First-principles data

Ti2WGe2 in P4/mbm / PET-OMat-S (machine-learned potential) / softest optical mode frequency at q = 0 (negative if unstable) 86.48 1/cm
Nb5Bi in Cmmm / DFT (PBEsol) / softest optical mode frequency at q = 0 (negative if unstable) 71.56 1/cm